Simulation summary

Q: What does r2SCAN meta-GGA give for vacancy-mediated Ni diffusion in ZrSi2 (zirconium disilicide) (No. 63) (Zr-site substitution with a V_Zr partner, c < a < b setting) (remark: not checked against measurements; activation energies built on it missed their lab check)?
A: The diffusion barrier along [100] is 3.72 eV, the in-plane (010) migration barrier, upper bound is 3.99 eV, the upper bound on the migration barrier for three-dimensional diffusion is 5.02 eV and the energy of the highest solute–vacancy exchange transition state above the lowest-energy solute–vacancy pair is 2.02 eV.

Task: estimate the r2SCAN meta-GGA result for Fe migration by the interstitial mechanism in alpha-quartz GeO2 (P3121) (path: the lowest for long-range travel along one line, charge +3) (remark: not checked against measurements).
Answer: activation barrier for hopping 0.39 eV and ΔVm (> 0 if the migration barrier rises under compression) 3.6 Å³

Task: estimate the r2SCAN meta-GGA result for diffusion of the interstitial Cu along the Σ17 (410)[001] symmetric tilt grain boundary in rock-salt TiN (remark: not checked against measurements).
Answer: migration energy barrier in the [001] direction 0.61 eV

Task: estimate the r2SCAN meta-GGA result for vacancy-mediated Be diffusion in Ni3Si (trinickel silicide) (No. 221) (substitutional on the Ni site, paired with V_Ni) (remark: not checked against measurements; an upper bound; activation energies built on it missed their lab check).
Answer: Em (3D) 1.11 eV and energy of the highest solute–vacancy exchange transition state above the lowest-energy solute–vacancy pair 0.91 eV

Q: What does r2SCAN meta-GGA give for vacancy-mediated Nb diffusion in TiB2 (titanium diboride) (No. 191) (substitutional on the Ti site, paired with V_Ti) (remark: not checked against measurements; activation energies built on it missed their lab check)?
A: The in-plane migration barrier, (001) plane is 7.35 eV, the upper bound on the migration barrier for three-dimensional diffusion is 10.63 eV and the energy of the highest solute–vacancy exchange transition state above the lowest-energy solute–vacancy pair is 7.35 eV.

Q: What does DFT (PBEsol) give for diffusion of the interstitial C along the coincidence interface of RuAl(110) with N-terminated TiN(111) (coincidence-site match of 13:21 surface cells, θ = 11.3°, TiN strain 1.7%, -1.2%) (remark: the same calculation in r2SCAN missed its lab check; an idealized interface)?
A: The migration energy barrier in the [001] direction is 1.81 eV, the migration energy barrier in the [1-10] direction is 1.81 eV, the excess migration barrier over bulk for the easiest direction is 0.09 eV and the migration barrier in the easiest direction minus the bulk's, plus the segregation energy is -0.24 eV.

Task: estimate the HSE06 hybrid DFT result for V migration by the interstitial mechanism in C (Fd-3m) (path: the lowest for long-range travel, charge +1).
Answer: activation barrier for hopping 2.98 eV

Task: estimate the r2SCAN meta-GGA result for Ir migration by the vacancy mechanism in ZrN (Fm-3m) (on N's site, paired with a vacancy of N) (remark: not checked against measurements; activation energies built on it missed their lab check).
Answer: Em (3D) 3.37 eV and energy of the highest solute–vacancy exchange transition state above the lowest-energy solute–vacancy pair 2.63 eV

Task: estimate the HSE06 hybrid DFT result for diffusion of interstitial Pd in wurtzite zinc oxide (No. 186) (path: the lowest for long-range travel, charge 0) (remark: not checked against measurements).
Answer: activation barrier for hopping 0.88 eV

Q: What does PBEsol on r2SCAN geometries give for diffusion of interstitial Pd in TiC (titanium carbide) (No. 225) (remark: not checked against measurements)?
A: The Em (3D) is 3.11 eV, the formation energy of the highest transition state for Pd migration, referenced to bulk Pd is 9.51 eV, the E_int − E_min, with E_int for the true interstitial and E_min for the lowest-energy form, on a host site is 3.02 eV and the Em for the direct interstitial mechanism, solute never residing on a host site is 0.46 eV.

Q: What does optB86b-vdW on r2SCAN geometries give for diffusion of interstitial Ir in Ta4N3 (No. 139) (NaCl-derived structure with ordered structural vacancies) (remark: not checked against measurements)?
A: The in-plane migration barrier, (001) plane is 3.33 eV, the upper bound on the migration barrier for three-dimensional diffusion is 5.05 eV and the formation energy of the highest transition state for Ir migration, referenced to bulk Ir is 8.39 eV.

Q: What does r2SCAN meta-GGA give for diffusion of interstitial Mg in V2N (divanadium nitride) (No. 162) (remark: not checked against measurements)?
A: The Em (3D) is 1.12 eV, the formation energy of the highest transition state for Mg migration, referenced to bulk Mg is 7.83 eV, the E_int − E_min, with E_int for the true interstitial and E_min for the lowest-energy form, on a host site is 0.33 eV and the Em for the direct interstitial mechanism, solute never residing on a host site is 0.79 eV.

Q: What does RPBE give for diffusion of the pair of substitutional Zn and a vacancy on Si sites along the (011) twin boundary in C54 TiSi2 (with a the shortest axis and c the longest) (remark: not checked against measurements)?
A: The migration energy barrier in the [100] direction is 0.89 eV, the migration energy barrier in the [01-1] direction is 0.92 eV, the excess migration barrier over bulk for the easiest direction is 0.03 eV and the migration barrier in the easiest direction minus the bulk's, plus the segregation energy is -0.44 eV.

Q: What does RPBE on r2SCAN geometries give for diffusion of interstitial Ta in Ni2Si (dinickel silicide) (No. 62) (c > a > b) (remark: not checked against measurements; the whole cell distorts, so it may depend on the cell's size)?
A: The diffusion barrier along [010] is 1.68 eV, the Em (3D) is 2.22 eV and the formation energy of the highest transition state for Ta migration, referenced to bulk Ta is 4.99 eV.

Q: What does RPBE give for diffusion of the interstitial F along the coincidence interface of tetragonal MoSi2(110) with β-Si3N4(0001) (coincidence-site match of 3:1 surface cells, θ = 29.9°, Si3N4 strain 3.1%, 2.8%) (remark: the same calculation in r2SCAN missed its lab check; an idealized interface; some host atoms leave their sites in the lowest form)?
A: The migration energy barrier in the [-111] direction is 1.20 eV, the in-plane diffusion barrier ⊥ [-111] is 1.13 eV, the excess migration barrier over bulk for the easiest direction is 0.84 eV and the migration barrier in the easiest direction minus the bulk's, plus the segregation energy is -3.89 eV.

Task: estimate the DFT (PBEsol) result for diffusion of the pair of substitutional W and a vacancy on Si sites along the (112)[1-10] symmetric tilt grain boundary in C11b MoSi2 (remark: not checked against measurements; the defect's lowest form includes an antisite, and might come apart).
Answer: migration energy barrier in the [1-10] direction 2.86 eV, migration energy barrier in the [11-1] direction 3.68 eV, excess migration barrier over bulk for the easiest direction 1.74 eV and migration barrier in the easiest direction minus the bulk's, plus the segregation energy -1.03 eV